We ran RPBE on rescaled r²SCAN geometries on brittle cleavage along a (100) sheet of Li solutes occupying Cu lattice sites in Cu (Fm-3m, no. 225) (Γ_Li = 3.92 nm⁻² (1 per 4 primitive 2D cells), cell charge q = 0, cleaved between atomic planes spaced by 1.79 Å) (remark: not checked against measurements) and found that its change in rigid work of separation per Li atom relative to the pure crystal is -0.32 eV, its maximum traction under rigid separation (estimated at the r2SCAN peak-traction opening) is 16.3 GPa and its relative change in maximum cleavage stress with respect to the pristine crystal, estimated at the separation where the r²SCAN traction peaks is -10.7 %.